Ba$_{2}$IrO$_{6}$ (Fm$\bar{3}$m, #225), (110) facet, 11.4 Å thick film by hybrid DFT (HSE06) → electronic DOS in a window of about ±0.2 eV centered on the Fermi energy 0.503 states/eV per atom
V$_{7}$Ge (I4/mmm, #139) by AM05 → electronic DOS in a window of about ±0.2 eV centered on the Fermi energy 1.379 states/eV per atom
RuCo4Si5 (P4/mmm) by DFT-PBEsol → electronic DOS in a window of about ±0.2 eV centered on the Fermi energy 0.627 states/eV per atom, Voigt–Reuss–Hill shear modulus 71.67 GPa, Young's modulus (Voigt–Reuss–Hill average) 195.9 GPa, stiffness matrix element C11 323.9 GPa, stiffness matrix element C12 232.7 GPa, stiffness matrix element C13 170.8 GPa
CaLa2Pt2PdSn3 (Amm2), (010) surface, 13.1 Å film by vdW-DF2 → electronic DOS in a window of about ±0.2 eV centered on the Fermi energy 0.535 states/eV per atom